- Ba₃Fe₂SnO₉ (P4/mmm, #123), neutral barium vacancy (VBa) (site 2 of 2), 30-atom simulation cell, with respect to the elemental phases: r²SCAN formation energy 9.82 eV
- SrMgGaGe₂ (I4̄m2, #119), neutral magnesium-on-gallium antisite defect (MgGa), 25-atom simulation cell, with respect to the elemental phases: PET-OMat-S (machine-learned potential) formation energy -0.24 eV
- Mg14InBi (P4/mmm), neutral Bi-on-Mg antisite (site 3 of 5), 32-atom cell, from the pure elements: r²SCAN formation energy 0.35 eV
- K₂TlAsCl₆ (R3, #146), neutral thallium-on-potassium antisite defect (TlK) (site 1 of 2), 30-atom simulation cell, with respect to the elemental phases: PBEsol formation energy 2.13 eV